Simulation summary

We ran r2SCAN on the bcc Mo Σ19 (116)[1-10] symmetric tilt grain boundary containing Ar (solute swapped for a Mo atom 1.9 Å from the plane of the boundary, one per 0.61 nm² of boundary area) (remark: this method missed its lab check) and found that its impurity segregation energy with respect to the substitutional position in bulk Mo (negative = attractive) is -2.36 eV.
When In at the coincidence interface of Mo(110) with Ti-terminated TiN(111) (substituting on the most open Mo site, one solute atom per 0.98 nm², matched at 14:13 surface cells, rotated by 0.8°, TiN strained by 0.2% and -2.7%) is calculated with r2SCAN (remark: not checked against measurements; an idealized interface, with no sites tried inside the TiN), the impurity segregation energy with respect to the substitutional position in bulk Mo (negative = attractive) is -0.55 eV.
When Zn impurity at the coincidence-matched Mo(110)/bilayer-graphene heterointerface (interfacial area of 1.12 nm² per solute, 16:22 surface-cell matching, rotated 6.2°, strains of -0.1% and -2.6% applied to the graphene) is calculated with r2SCAN+rVV10 (remark: not checked against measurements; an idealized interface, with no sites tried inside the graphene), the minimum segregation energy over all sites, relative to a substitutional site in bulk Mo (negative if bound) is -1.02 eV.